Within HSE06-D3(BJ)//r2SCAN+rVV10, the reaction N-H* + GaMe3 → N-GaMe2* + CH4 (first ligand exchange) on (101) surface of α-cristobalite SiO₂ at a coverage of 4.9 NH₂ nm⁻² (computational cell spanning 1.63 nm^2) (remark: r2SCAN+rVV10 missed its lab check on barriers; the surface is metastable, as it has a lower form) is found to have an energy barrier relative to the adsorbed reactants of 1.44 eV, a TS energy relative to isolated reactants of 0.29 eV and an activation barrier for the reverse reaction, starting from the adsorbed products of 1.65 eV.
The reaction AsHC(CH3)3* → AsH* + H* + CH2C(CH3)2(g) (β-hydride elimination; the group's β H atom goes to a surface Ga atom that is two bonds from its site) at a threefold atom at the trench's edge and the dimer atom that it bears (Ga-AsHC(CH3)3 and As-H) on otherwise clean GaAs(001)-β2(2×4) (2.55 nm² cell) was studied in HSE06-D3(BJ)//r2SCAN+rVV10 (remark: not checked against measurements; a lower path may exist; the reference surface relaxed to a lower form), where its activation energy equals 2.81 eV and its barrier for the back reaction out of an intermediate equals 1.40 eV.
The reaction O-H* + ZrCl4 → O-ZrCl3* + HCl (first ligand exchange) on anatase TiO₂(001) ALD starting surface with 4.7 terminal hydroxyls (OH) per nm² (1.28 nm² simulation cell) was studied in ωB97M-V//r2SCAN+rVV10 (remark: r2SCAN+rVV10 missed its lab check on barriers), where its activation barrier relative to the adsorbed state equals 1.02 eV, its E_TS relative to separated reactants equals -0.57 eV and its max(E_j − E_i) over all states i and later states j of the reaction path, including the desorbed state equals 1.21 eV.
The reaction O-H* + SnMe(NMe2)3 → O-SnMe(NMe2)2* + HNMe2 (first ligand exchange) on hydroxylated bixbyite In₂O₃(111) with 3.4 bridging OH/nm² (1.78 nm² simulation cell) was studied in r2SCAN+rVV10 (remark: this method missed its lab check on barriers; a barrierless path may exist; the saddle may be that of another motion), where its activation barrier from an intermediate equals 0.12 eV, its E_TS relative to separated reactants equals -1.66 eV and its E_a,rev (from adsorbed products) equals 0.47 eV.
The reaction O-H* + TiCl4 → O-TiCl3* + HCl (first ligand exchange) on Si₀.₅Ge₀.₅(100) with Si–OH and Ge–H on each Si–Ge dimer, placed on alternate sides of the dimer row (1.22 nm² simulation cell) was studied in r2SCAN+rVV10 (remark: this method missed its lab check on barriers; one random arrangement of the alloy), where its activation barrier relative to the adsorbed state equals 0.58 eV, its E_TS relative to separated reactants equals -0.28 eV, its E_a,rev (from adsorbed products) equals 0.36 eV and its max(E_j − E_i) over all states i and later states j of the reaction path, including the desorbed state equals 0.58 eV.
The reaction O-H* + O-SiH2(NEt2)* → (O)2SiH2* + HNEt2 (later ligand exchange; following O-H* + SiH2(NEt2)2 → O-SiH2(NEt2)* + HNEt2; the grafted Si is bonded to one O of the surface) on hydroxylated HfO₂(001) of the monoclinic phase, with 7.6 bridging OH groups per nm² (computational cell spanning 1.06 nm^2) was studied in rev-vdW-DF2//r2SCAN+rVV10 (remark: r2SCAN+rVV10 missed its lab check on barriers), where its activation energy equals 0.76 eV and its activation barrier for the reverse reaction, starting from the adsorbed products equals 1.36 eV.
Within rev-vdW-DF2//r2SCAN+rVV10, the reaction O-In(NMe2)2* + H2O → O-In(NMe2)(OH)* + HNMe2 (co-reactant's ligand exchange; following O-H* + In(NMe2)3 → O-In(NMe2)2* + HNMe2; the grafted In is bonded to one O and one OH of the surface) on hydroxylated rutile SnO₂(110) with 4.7 terminal OH and 4.7 bridging OH per nm² (1.29 nm² simulation cell) (remark: r2SCAN+rVV10 missed its lab check on barriers; sensitive to the slab's thickness; the starting fragment isn't quite the equation's) is found to have an activation barrier relative to the adsorbed state of 0.48 eV, an E_TS relative to separated reactants of -0.44 eV, an E_a,rev (from adsorbed products) of 0.55 eV and a max(E_j − E_i) over all states i and later states j of the reaction path, including the desorbed state of 0.76 eV.
Within r2SCAN+rVV10, the reaction O-ZrCl3* + H2O → O-ZrCl2(OH)* + HCl (co-reactant's ligand exchange; following O-H* + ZrCl4 → O-ZrCl3* + HCl; the grafted Zr is bonded to one O and two OH of the surface) on hydroxylated α-Al₂O₃(0001), with 15.3 bridging OH per nm² (computational cell spanning 1.37 nm^2) (remark: this method missed its lab check on barriers) is found to have an energy barrier relative to the adsorbed reactants of 0.78 eV, a TS energy relative to isolated reactants of -0.02 eV, an activation barrier for the reverse reaction, starting from the adsorbed products of 0.15 eV and an overall barrier E_b (biggest climb from any state to a downstream state, up to and including desorption) of 1.20 eV.